First-principles data

chromium vanadium molybdenum oxide (CrV2MoO6) (R3, rhombohedral) / hybrid DFT (HSE06) (remark: not the ground state; doubtful) / theoretical largest energy gap near the Fermi level 1.705 eV / theoretical highest occupied to lowest unoccupied eigenvalue gap 1.705 eV / largest atomic spin magnetic moment 2.792 μB
monoclinic V6C5 (C2/m), neutral C vacancy (site 2 of 3), 33-atom cell, V-rich / DFT (r2SCAN) / E_form 0.2 eV
Cd5Zn3S7Se (P3m1, trigonal), Cl_S (site 5 of 7), substitution level 1/21 / MACE-MPA-0 (machine-learned potential) / substitution energy E_sub 0.0 eV
K2NbCl6 (potassium hexachloroniobate(IV)) (P4/mnc, tetragonal), I_Cl (1-fold site), substitution level 1/24 / DFT (PBEsol) / DOS within ~0.4 eV of E_F 0.778 states/eV per atom
Ca2LaAu2 intermetallic (P4/mbm, tetragonal), (100) slab, 11.8 Å thick / hybrid DFT (HSE06) / theoretical electronic band gap 0.0 eV
LaCuAl3 intermetallic (Fmm2, orthorhombic) / hybrid DFT (HSE06) / atomic volume 20 Å³ per atom
CoTeS2 (R-3m, rhombohedral), V_Co^{0}, periodic cell with 28 atoms / MS-PBEl / DOS within ~0.4 eV of E_F 0.332 states/eV per atom
nickel antimonide (Ni8Sb) (I4/mmm, tetragonal), (001) slab, 7.2 Å thick / DFT (r2SCAN) / mean distance to the closest neighbouring atom 2.412 angstrom / vertical distance between the film's topmost and bottommost nuclei 6.169 angstrom / smallest interatomic separation 2.379 angstrom
NbVMn2 intermetallic (P4/mmm, tetragonal), (110) slab, 6.2 Å thick / DFT (PBEsol) (remark: doubtful) / DOS within ~0.2 eV of E_F 0.998 states/eV per atom / spin polarisation of the electronic states near the Fermi level -29.75 % / largest atomic spin magnetic moment 1.463 μB
titanium platinum selenide (Ti3PtSe6) (R-3, rhombohedral), V_Ti^{0} (site 2 of 2), vs. pure elements, 30 atoms/cell / rev-vdW-DF2 (remark: doubtful: it includes the strain energy of another functional's geometry) / E_form 3.5 eV
BaHfAs2O8 (C2/m, monoclinic) / DFT (PBEsol) / E_form -2.3 eV per atom
HfAt4 (P-1, triclinic), vanadium replacing Hf, substitution level 1/6 / r²SCAN+D3(BJ) / theoretical largest energy gap near the Fermi level 1.122 eV / theoretical highest occupied to lowest unoccupied eigenvalue gap 0.141 eV
indium gallium phosphide (InGaP2) (R3m, rhombohedral), P_In^{0} (site 1 of 4), periodic cell with 48 atoms / hybrid DFT (HSE06) (remark: doubtful) / theoretical largest energy gap near the Fermi level 0.442 eV; vs experiment: undoped InGaP2 (phase not stated): band gap 1.8 eV
Mn5PtNi6 intermetallic (Pmmm, orthorhombic), O_i^{0}, periodic cell with 24 atoms / HISS (remark: doubtful: the result may have an error that comes from the set-up or the analysis) / largest atomic spin magnetic moment 4.026 μB
ScPd5Ag2 intermetallic, (100)-cut slab, film thickness ca. 8 Å, Miller indices {110} in the underlying tetragonal lattice, Zn substitution at the outermost Ag positions / hybrid DFT (HSE06) / electron work function 4.3 eV
titanium niobium tantalum carbide (TiNb2TaC4) (P4/mmm, tetragonal), Zr_Ta, substitution level 1/4 / GAM / DOS within ~0.4 eV of E_F 0.339 states/eV per atom